DFT results

cubic VRu8Si7 (space group Pm-3m, No. 221)
functional: r2SCAN
volume: 12 Å³ per atom

orthorhombic LuFeGe2(010) slab (space group Cmcm, No. 63), spin-restricted
functional: PBEsol
E_surf: 1.0 J/m2

orthorhombic CaMnO2 (space group Amm2, No. 38)
functional: r2SCAN
largest site-resolved magnetic moment: 4.19 μ_B
magnetic polarization J: 0.00 T
min(E_non-FM) − EFM: -58.2 meV per magnetic atom

Ni4Pd (space group I4/m), u: 6.6, j: 0.88, double counting: fixed, bands: pbesol, kelvin: 600
functional: PBEsol+DMFT at 600 K with U = 6.6 eV, J = 0.88 eV and a fixed double counting
share of the density of states projected onto magnetic ions at the poorer gap edge in dynamical mean-field theory (0 if there is no gap or a wide band sets it): 0.00 %